DFT results

Mg2PN3 in Cmc21, Re substituting for Mg, 1 in 16 by GGA-PBEsol → net spin moment of the cell 3 μB
L12 FePd3, point defect Au_Pd, 1 of 24 replaced by HSE12 (remark: doubtful) → net spin moment of the cell 36.25 μB